Calculated properties

According to PBEsol, a Pb atom occupying a Si lattice site in zinc-blende GeSi (ordered cell, neutral defect) has a radial distance R of the 4 nearest Ge atoms from Pb of 2.62 Å and a k$_{stretch}$(Pb–Ge) for the 4 nearest Ge atoms of 7.3 eV/Å².